Calculated properties

[MACE-MPA-0+D3(BJ) (machine-learned potential)] In3TiGa5Sb9 [P1], close pair: defect pairing energy (negative when pairing is favourable) = -0.114 eV
[rev-vdW-DF2] BeSe₈ [P1, No. 1], long dopant–dopant distance: defect pairing energy (negative when pairing is favourable) = -0.644 eV
[MACE-MPA-0 (machine-learned potential)] Yb₈AlPt₇Bi₈ [Fmm2, No. 42], near configuration: defect pairing energy (negative when pairing is favourable) = 0.037 eV
[DFT-HSE06] Ti4Ag2Al9Fe [Cm], far pair (remark: doubtful: it includes the strain energy of another functional's geometry): defect pairing energy (negative when pairing is favourable) = 0.402 eV
[r²SCAN0] Ga₈BiSe₇ [C2/m, No. 12], near configuration (remark: doubtful: it includes the strain energy of another functional's geometry): defect pairing energy (negative when pairing is favourable) = -0.760 eV
[r²SCAN+SOC] ZnIn₆P₅As₂ [C2, No. 5], long dopant–dopant distance (remark: doubtful: it includes the strain energy of another functional's geometry): defect pairing energy (negative when pairing is favourable) = 0.061 eV
[vdW-DF3-opt2] Ba₃Ti₃PO₈ [Cm, No. 8], near configuration (remark: doubtful: it includes the strain energy of another functional's geometry): defect pairing energy (negative when pairing is favourable) = -3.347 eV
[DFT-PBEsol] Na6Ca3Ge3Se2Br16 [P1], middle pair: defect pairing energy (negative when pairing is favourable) = -1.366 eV